crystal, symmetry, case, functional, remark, result
LaLuCu2O2S2, "P4mm, No. 99", -, DFT (r2SCAN), -, lowest optical phonon at the zone centre (negative if imaginary) 45.87 cm⁻¹
HgZn3S2Se2, Pm, +1% uniaxial strain along [100], hybrid DFT (HSE06), -, lowest optical phonon at the zone centre (negative if imaginary) 35.19 cm⁻¹
As2Se3, P-3m1, -, optB86b-vdW, -, lowest optical phonon at the zone centre (negative if imaginary) 65.73 cm⁻¹
La2NiAg, "P4/mmm, No. 123", -, SevenNet-0 (machine-learned potential), -, lowest optical phonon at the zone centre (negative if imaginary) 14.39 cm⁻¹
NaTlSe2S, Cm, -, DFT-PBEsol, -, lowest optical phonon at the zone centre (negative if imaginary) 46.80 cm⁻¹
Rb2NaInF6, "I4/m, No. 87", -, BLYP+D3(BJ), doubtful, lowest optical phonon at the zone centre (negative if imaginary) 50.05 cm⁻¹
AlSe, R3m, -, r²SCAN+D3(BJ), -, lowest optical phonon at the zone centre (negative if imaginary) 66.39 cm⁻¹; mean lattice thermal conductivity at 300 K 25.68 W/(m K); lattice thermal conductivity across the c axis at 300 K 37.55 W/(m K); lattice thermal conductivity along the c axis at 300 K 1.935 W/(m K); mean lattice thermal conductivity at 300 K with a single isotope of each element 29.43 W/(m K)
Ge2Sn2S3Se, "R3m, No. 160", -, rev-vdW-DF2, -, lowest optical phonon at the zone centre (negative if imaginary) 42.26 cm⁻¹
LaAuSe2, "Pnnm, No. 58", -4.5% equibiaxial strain in (010), hybrid DFT (HSE06), -, lowest optical phonon at the zone centre (negative if imaginary) 17.05 cm⁻¹
YNbO4 (yttrium niobate), "P2/c, No. 13", -, DFT-PBEsol, -, lowest optical phonon at the zone centre (negative if imaginary) 143.5 cm⁻¹; mean electronic relative permittivity 4.987; mean lattice thermal conductivity at 300 K 6.806 W/(m K); mean lattice thermal conductivity at 300 K with a single isotope of each element 6.808 W/(m K); long-wavelength refractive index (mean over directions) 2.233
HfCu2, "P6/mmm, No. 191", +0.75% equibiaxial strain in (0001), DFT (r2SCAN), -, lowest optical phonon at the zone centre (negative if imaginary) 117.9 cm⁻¹
LaRu2SiAs, I4mm, "+1% biaxial strain in the (001) plane, other dimensions held", PET-MAD-S 1.6 (machine-learned potential), -, lowest optical phonon at the zone centre (negative if imaginary) 92.15 cm⁻¹